According to LDA, the (11-20) surface of MgSiN2 (R-3m) (8.5 Å film) has an ionization potential of 4.95 eV.

At the BLYP level, the (010) face of Pb2ZrTiO6 (Amm2, orthorhombic) (12.0 Å slab) (remark: doubtful: it includes the strain energy of another functional's geometry) shows a surface energy γ of 0.56 J m-2.

According to PBEsol, the (100) face of CaPd2As2 (I4/mmm, tetragonal) (8.6 Å slab) has a surface energy γ of 0.93 J m-2.

According to HSE06, BeZnS2 (R3m, rhombohedral) has a calculated E_gap of 3.84 eV.